Computed values

With r2SCAN, we obtain for AgAu5HgInMg4 (space group P2/m, monoclinic) a density of 11.40 g/cm^3, an average nearest-neighbor distance of 2.778 Å, a unit cell dimension a of 5.776 Å, a unit-cell parameter b of 4.701 Å, a cell length c of 8.077 Å and a cell angle beta (conventional cell) of 90.47 degrees.
With DD-r²SCANH, we obtain for substitutional rhenium on the zinc site in sanmartinite (O4WZn) (on 1 of 4 sublattice sites) a calculated largest E_g near the Fermi energy of 1.893 eV, a calculated E_gap (HOMO-LUMO) of 0.905 eV, a total spin moment m_s of the cell of 1 μ_B and a highest spin magnetic moment among all atomic sites of 1.868 μ_B.
Calculations on a Cl6Cs2Ru(110) slab (space group Fm-3m, cubic) (3.6 Å thick layer) with PBEsol yield an E_vac − E_F of 5.43 eV.
With HSE06, we obtain for substitutional gallium on the silver site in AgCNO (space group R-3, rhombohedral) (on 1 of 6 sublattice sites) a calculated largest E_g near the Fermi energy of 3.933 eV and a calculated E_gap (HOMO-LUMO) of 3.933 eV.
With WC, we obtain for a B2Ru(100) slab (space group Pmmn, orthorhombic) (8.6 Å thick layer) (remark: doubtful: it includes the strain energy of another functional's geometry) a surface formation energy of 2.82 J m⁻².
Calculations on a Hf2N6Sc3Zr(010) slab (space group C2/m, monoclinic) (9.5 Å thick layer) with r2SCAN (remark: doubtful: the k-mesh, or the interpolation on it, may be too coarse) yield an E_vac − E_F of 2.79 eV.
With r2SCAN, we obtain for a BaGe2MgPt(100) slab (space group I-4m2, tetragonal) (6.6 Å thick layer) a density of states N(E) averaged over approximately E_F ± 0.2 eV of 0.533 states/eV per atom.
Calculations on Co4CuNi8 (space group C2/m, monoclinic) with r²SCAN+rVV10 (remark: doubtful: it includes the strain energy of another functional's geometry) yield an enthalpy of formation of 0.02 eV per atom.
Calculations on the (101) surface of Y5PtAu4 (space group P4/mmm) (10.4 Å film) with HSE12s yield a calculated band-gap energy of 0.00 eV.
With vdW-DF-cx, we obtain for a (110) film of RuPtP (about 8 Å thick) a density of states N(E) averaged over approximately E_F ± 0.2 eV of 0.536 states/eV per atom.
Calculations on a neutral vacant sulfur site (site 3 of 3) in a sheet of MoS3SeW (36-atom supercell, referenced to the pure elements) with PBEsol yield a defect formation energy of 3.19 eV.
Calculations on a Ni3Ti2(001) slab (space group Cmcm, orthorhombic) (8.5 Å thick layer) with MACE-MPA-0 (machine-learned potential) yield a surface formation energy of 1.69 J m⁻².